Calculated properties

formula & symmetry & functional & result \\
\hline
rhombohedral Sb1 Se8 Zr3 & R$\bar{3}$m, No. 166 & r2SCAN+rVV10 & N_4d(E$_F$) of Zr in states/(eV·Zr atom) 0.19; N_5s(E$_F$) of Sb in states/(eV·Sb atom) 0.37; N_5p(E$_F$) of Sb in states/(eV·Sb atom) 0.038; N_4p(E$_F$) of Se in states/(eV·Se atom) 0.15 \\
orthorhombic Co-Ni-Rh compound CoNiRh & Imm2, No. 44 & DFT-r2SCAN & N_3d(E$_F$) of Co in states/(eV·Co atom) 0.97; N_3d(E$_F$) of Ni in states/(eV·Ni atom) 1.03; N_4d(E$_F$) of Rh in states/(eV·Rh atom) 0.66 \\
orthorhombic silver aluminum sulfide (Ag$_2$AlS$_3$) & Imm2, No. 44 & DFT-r2SCAN & N_4d(E$_F$) of Ag in states/(eV·Ag atom) 0.40; N_3p(E$_F$) of Al in states/(eV·Al atom) 0.031; N_3p(E$_F$) of S in states/(eV·S atom) 0.65 \\
YZrPt2 & P21/m & DFT-r2SCAN & N_4d(E$_F$) of Y in states/(eV·Y atom) 0.80; N_4d(E$_F$) of Zr in states/(eV·Zr atom) 1.08; N_5d(E$_F$) of Pt in states/(eV·Pt atom) 0.14 \\
orthorhombic Y-Pd-Pt compound YPdPt & Cmcm, No. 63 & DFT-r2SCAN & N_4d(E$_F$) of Y in states/(eV·Y atom) 0.33; N_4d(E$_F$) of Pd in states/(eV·Pd atom) 0.083; N_5d(E$_F$) of Pt in states/(eV·Pt atom) 0.14 \\
orthorhombic La-Mg-Ag compound LaMg$_6$Ag$_6$ & Immm, No. 71 & DFT-r2SCAN & N_5d(E$_F$) of La in states/(eV·La atom) 2.27; N_4f(E$_F$) of La in states/(eV·La atom) 0.10; N_4d(E$_F$) of Ag in states/(eV·Ag atom) 0.050 \\
trigonal strontium calcium magnesium silicide (SrCaMg$_2$Si$_2$) & P$\bar{3}$m1, No. 164 & DFT-r2SCAN & N_4d(E$_F$) of Sr in states/(eV·Sr atom) 0.16; N_3d(E$_F$) of Ca in states/(eV·Ca atom) 0.082; N_3p(E$_F$) of Si in states/(eV·Si atom) 0.087 \\
tetragonal Sc-Pd-Al compound Sc$_4$PdAl$_3$ & P4/mmm, No. 123 & DFT-r2SCAN & N_3d(E$_F$) of Sc in states/(eV·Sc atom) 0.48; N_4d(E$_F$) of Pd in states/(eV·Pd atom) 0.17; N_3p(E$_F$) of Al in states/(eV·Al atom) 0.15 \\